Calculated properties

ZnIn₂GeO₆ in #146 by r²SCAN => volume 11.1 Å³ per atom